crystal & space group & system & method & result \\
\hline
LuThGe$_{2}$ & No. 63 & - & DFT (r2SCAN) & average energy of a set of vacancies 2.32 eV \\
CrP$_{2}$ & No. 36 & - & DFT (r2SCAN) & net magnetic moment μ 0.00 μB per atom \\
Mo2N & P63/mmc & (10-10) surface & DFT (r2SCAN) & surface energy γ 2.68 J/m2 \\
Sc$_{4}$Hf$_{3}$ZrFe$_{16}$ & No. 35 & - & DFT (r2SCAN) & bulk modulus B 138 GPa \\
GeSb$_{7}$ & No. 6 & - & DFT (r2SCAN) & V/N 30.6 A^3/atom \\
V$_{2}$W$_{3}$O$_{14}$ & No. 166 & (0001) facet & band alignment in G0W0 (on r2SCAN's bands) & depth of the G0W0 conduction band minimum below the vacuum level at the most stable surface 7.30 eV \\
Zr4Co2As5 & P-3m1 & - & DFT (r2SCAN) & proportion of the equilibrium particle surface occupied by the dominant facet type 68 %; elongation of the crystal's equilibrium form 1 \\
LiSn$_{4}$Se$_{4}$S$_{4}$ & No. 216 & - & DFT (r2SCAN) & ρ 4.91 g cm⁻³; energy relative to the most stable decomposition products 5 meV/atom; cohesion energy 3.40 eV/atom; electronic density of states at the Fermi level N(E$_{F}$) 0.20 per eV per atom \\
Gd$_{2}$YMg$_{2}$Si$_{3}$O$_{11}$N & No. 82 & - & hybrid DFT (HSE06) & theoretical E$_{gap}$ 3.55 eV \\
Sr3CuO2(O2)2 & P21/c & - & r2SCAN+U & bulk modulus B 88 GPa \\
Pt9Au5GeB2 & P31m & - & DFT (LDA) & shear elastic modulus 46 GPa; modulus of elasticity 130 GPa \\
Na$_{3}$Ba$_{2}$Th$_{3}$F$_{18}$ & No. 229 & - & DFT (r2SCAN) & ρ 5.81 g cm⁻³; energy relative to the most stable decomposition products 10 meV/atom; cohesion energy 5.59 eV/atom \\
MgInAlTe$_{4}$ & No. 82 & - & r2SCAN+rVV10 & ρ 4.79 g cm⁻³; energy relative to the most stable decomposition products -2 meV/atom; cohesion energy 3.25 eV/atom \\
CaMnSi & No. 129 & (001) facet, slab: large & DFT (r2SCAN) & r²SCAN adsorption energy of H 0.19 eV; r²SCAN adsorption energy of N -0.16 eV; r²SCAN adsorption energy difference ΔE_H* − ΔE_N* 0.35 eV \\
TaPt12Sn3 & R-3m & - & DFT (r2SCAN) & shear elastic modulus 74 GPa; modulus of elasticity 201 GPa \\
Bi3V2Br4 & P-1 & - & hybrid DFT (HSE06) & theoretical lowest direct bandgap 1.05 eV \\